Calculated properties

According to r2SCAN+rVV10//rev-vdW-DF2, the reaction Ru(C2H5)* → Ru(CH3CH)* + H* on Ru(0001) (remark: the same calculation in rev-vdW-DF2 missed its lab check) has an activation barrier from the adsorbed reactant of 0.40 eV.
At the r2SCAN+rVV10//rev-vdW-DF2 level, the decomposition of surface-bound BF3 to surface-bound BF2 and fluorine adatom on Rh(111) (remark: the same calculation in rev-vdW-DF2 missed its lab check; the slab's lower magnetic state isn't used) shows an activation barrier from the adsorbed reactant of 0.94 eV and an energy of the transition state relative to the gas-phase reactant of 0.60 eV.
At the rev-vdW-DF2 level, the elementary step SiBr2Cl* → SiBrCl* + Br* over the silicon-terminated (021) facet of C49-phase TiSi2 (axis convention a < c < b) (remark: this method missed its lab check) shows an activation barrier from the adsorbed reactant of 0.40 eV.
According to r2SCAN+rVV10//rev-vdW-DF2, CHCHCHCHCH* → CHCHCHCH* + CH* on N/Ti-terminated TiN(100) (remark: the same calculation in rev-vdW-DF2 missed its lab check) has an activation barrier from the adsorbed reactant of 1.60 eV.
According to RPBE//rev-vdW-DF2, the decomposition of surface-bound HCOOH to surface-bound HCOO and hydrogen adatom on Ir(111) has an activation barrier from the adsorbed reactant of 0.43 eV and an energy of the transition state relative to the gas-phase reactant of 0.37 eV.
According to rev-vdW-DF2, the reaction Ta(NH)Br* → TaNBr* + H* on N-terminated ε-TaN(10-11) (remark: this method missed its lab check) has an activation barrier from the adsorbed reactant of 0.77 eV.
At the optB88-vdW//rev-vdW-DF2 level, the reaction Mo(N(CH3)2)4* → Mo(CH3NCH2)(N(CH3)2)3* + H* on Si-terminated tetragonal MoSi2(112) (remark: the same calculation in rev-vdW-DF2 missed its lab check) shows an activation barrier from the adsorbed reactant of 1.31 eV and an energy of the transition state relative to the gas-phase reactant of -0.54 eV.
At the optB88-vdW//rev-vdW-DF2 level, the reaction SiFCH3* → CH3* + SiF* on Si-terminated NbSi2(10-12) (remark: the same calculation in rev-vdW-DF2 missed its lab check) shows an activation barrier from the adsorbed reactant of 0.95 eV.